* trigonal RuPdCo [P3m1]: PBEsol+DMFT largest long-lived d-shell local moment in the paramagnetic state 1.610 Bohr magnetons, largest equal-time local magnetic moment of any d shell 1.868 Bohr magnetons, quasiparticle mass renormalisation 3.621
* NbWS3Se [R3m]: PBEsol+DMFT largest long-lived d-shell local moment in the paramagnetic state 0.220 Bohr magnetons, largest equal-time local magnetic moment of any d shell 1.700 Bohr magnetons, quasiparticle mass renormalisation 1.128
* trigonal CrVZrN3 [P3m1], (0001)-plane biaxial strain: +1.5%, cell clamped out of plane: PBEsol+DMFT largest long-lived d-shell local moment in the paramagnetic state 2.523 Bohr magnetons, largest equal-time local magnetic moment of any d shell 2.828 Bohr magnetons
* VSn4 [I-42m], -1% uniaxial strain along [100]: PBEsol+DMFT largest long-lived d-shell local moment in the paramagnetic state 0.883 Bohr magnetons, largest equal-time local magnetic moment of any d shell 2.123 Bohr magnetons, quasiparticle mass renormalisation 1.629
* tetragonal Al4NbC5 [I4/m]: PBEsol+DMFT largest long-lived d-shell local moment in the paramagnetic state 0.064 Bohr magnetons, largest equal-time local magnetic moment of any d shell 1.599 Bohr magnetons, quasiparticle mass renormalisation 1.003
* orthorhombic Zr2NiSi3 [Fmmm]: PBEsol+DMFT largest long-lived d-shell local moment in the paramagnetic state 0.000 Bohr magnetons, largest equal-time local magnetic moment of any d shell 0.942 Bohr magnetons, quasiparticle mass renormalisation 1.033
* cubic TiMnCo4 [F-43m], (001) biaxial strain, ε = -1.5%: PBEsol+DMFT largest long-lived d-shell local moment in the paramagnetic state 3.509 Bohr magnetons, largest equal-time local magnetic moment of any d shell 3.673 Bohr magnetons
* orthorhombic Fe3Co3Mn2 [Fmmm]: PBEsol+DMFT largest long-lived d-shell local moment in the paramagnetic state 1.430 Bohr magnetons, largest equal-time local magnetic moment of any d shell 2.466 Bohr magnetons, quasiparticle mass renormalisation 2.390
* trigonal Fe7SnAl4 [P-3m1]: PBEsol+DMFT largest long-lived d-shell local moment in the paramagnetic state 1.459 Bohr magnetons, largest equal-time local magnetic moment of any d shell 2.162 Bohr magnetons, quasiparticle mass renormalisation 3.390
* trigonal BaRhSO6 [P312], +0.75% [0001]/[11-20] shear strain: PBEsol+DMFT largest long-lived d-shell local moment in the paramagnetic state 0.772 Bohr magnetons, largest equal-time local magnetic moment of any d shell 1.399 Bohr magnetons
* tetragonal MnAg5Al [P4/mmm]: PBEsol+DMFT largest long-lived d-shell local moment in the paramagnetic state 3.851 Bohr magnetons, largest equal-time local magnetic moment of any d shell 3.907 Bohr magnetons
* cubic Pd3Sn [Fm-3m], fixed Ni3Sn cell: PBEsol+DMFT largest long-lived d-shell local moment in the paramagnetic state 0.010 Bohr magnetons, largest equal-time local magnetic moment of any d shell 0.617 Bohr magnetons, quasiparticle mass renormalisation 1.005
* trigonal RbZnCoH6 [P312]: PBEsol+DMFT largest long-lived d-shell local moment in the paramagnetic state 0.000 Bohr magnetons, largest equal-time local magnetic moment of any d shell 1.186 Bohr magnetons
* SrRu2Ga5 [Immm], +4.5% shear strain between [010] and [100]: PBEsol+DMFT largest long-lived d-shell local moment in the paramagnetic state 0.095 Bohr magnetons, largest equal-time local magnetic moment of any d shell 1.431 Bohr magnetons, quasiparticle mass renormalisation 1.092
* tetragonal Fe5CoRh2 [I4/mmm], (001)-plane biaxial strain: -2.25%, cell clamped out of plane: PBEsol+DMFT largest long-lived d-shell local moment in the paramagnetic state 2.368 Bohr magnetons, largest equal-time local magnetic moment of any d shell 2.655 Bohr magnetons
* tetragonal MoPt7 [I4/mmm]: PBEsol+DMFT largest long-lived d-shell local moment in the paramagnetic state 0.332 Bohr magnetons, largest equal-time local magnetic moment of any d shell 1.823 Bohr magnetons, quasiparticle mass renormalisation 1.058